First-principles data

| Formula | Functional | Minimum adatom–H distance at the TS of the lowest-barrier hop [Å] | Transition-state height above the clean surface's topmost atom, for the lowest-barrier hop [Å] | Bader charge at the saddle point of the lowest-barrier hop [e] | Magnitude of the adatom's Hirshfeld magnetic moment (spin only) at the easiest hop's transition state [μB] |
|---|---|---|---|---|---|
| one Ge adatom on the H-saturated 4H-SiC(0001) surface, a single H on each topmost Si atom | r2SCAN+rVV10 | 1.75 | 1.40 | 0.10 | 1.47 |